Calculated properties

When Rb4SiO4 (rubidium orthosilicate) (space group P-1, triclinic) is calculated with r²SCAN, the formation energy is -2.15 eV/atom.
We ran r²SCAN on C2In2Ta3Ti (space group P3m1, trigonal) and found that its formation energy is -0.57 eV/atom.
We ran r²SCAN on Ni5Ga3Sn2 (space group Cmcm) and found that its formation energy is -0.30 eV/atom.
When OsTa5Tc4 (space group P4/mmm, tetragonal) is calculated with r²SCAN, the formation energy is -0.54 eV/atom.
When Ir2Nb3Pd (space group P4/mmm, tetragonal) is calculated with r²SCAN, the formation energy is -0.50 eV/atom.
We ran r²SCAN on Ag2O2Zn (space group P4_32_12, tetragonal) and found that its formation energy is -0.73 eV/atom.
When PaBe13 (space group Fm-3c) is calculated with r²SCAN, the formation energy is -0.14 eV/atom.
When Rh5Ru2V (space group Fmm2, orthorhombic) is calculated with r²SCAN, the formation energy is -0.17 eV/atom.
We ran r²SCAN on Ca3V2O8 (tricalcium divanadate) (space group R-3m, rhombohedral) and found that its formation energy is -3.08 eV/atom. Experimentally, Ca3V2O8 (R3c) has a formation enthalpy of -3782.5 kJ/mol (298 K).
We ran r²SCAN on Ag2LaSn (space group Fm-3m, cubic) and found that its formation energy is -0.41 eV/atom.
When Au5CaGa (space group I-4m2, tetragonal) is calculated with r²SCAN, the formation energy is -0.43 eV/atom.
When Cu3Sr2 (space group Cmcm, orthorhombic) is calculated with r²SCAN, the formation energy is -0.03 eV/atom.
When AuCaPSr (space group F-43m, cubic) is calculated with r²SCAN, the formation energy is -1.02 eV/atom.
We ran r²SCAN on Al2Au2Y (space group I4/mmm, tetragonal) and found that its formation energy is -0.78 eV/atom.
When Sc2ZrAuN (space group P4/mmm) is calculated with r²SCAN, the formation energy is -1.24 eV/atom.
When CdLi4Pd (space group Cmcm, orthorhombic) is calculated with r²SCAN, the formation energy is -0.27 eV/atom.